Simulation summary

Formula & Space group & Method & Cd-site bond length averaged over the 2 nearest neighbours [Å] \\
\hline
monoclinic Cd1 I2 O2 Sr2 & C2/m & PBEsol & 2.058 \\